DFT results

| Crystal | Theory | Remark | Result |
|---|---|---|---|
| elementary step SiFI3* + * → SiI3* + F* on CoSi2(111) with Si termination | harmonic transition-state theory on optB88-vdW//rev-vdW-DF2 | the same calculation in rev-vdW-DF2 missed its lab check on barriers; a lower path, on which other bonds change too, may exist; only an estimate, as no saddle converged; further bonds break past the saddle | log10 of the forward rate constant in s⁻¹ (200 °C) -0.8; log10 of the forward rate constant in s⁻¹ (300 °C) 1.6; log10 of the forward rate constant in s⁻¹ (400 °C) 3.2; log10 of the backward rate constant in s⁻¹ (300 °C, per site at unit coverages) -4.3; log10 of the reaction probability per collision from the gas (300 °C) -9.3 |
| Al3Ti(110), Al-terminated: cyclo[CCCCHCHCH]* → CCHCHCHCC* | harmonic transition-state theory on r2SCAN+rVV10//rev-vdW-DF2 | the same calculation in rev-vdW-DF2 missed its lab check on barriers; the saddle has no imaginary mode on a rigid slab | log10 of the forward rate constant in s⁻¹ (200 °C) 0.1; log10 of the forward rate constant in s⁻¹ (300 °C) 2.4; log10 of the forward rate constant in s⁻¹ (400 °C) 4.0; log10 of the backward rate constant in s⁻¹ (300 °C) 7.7 |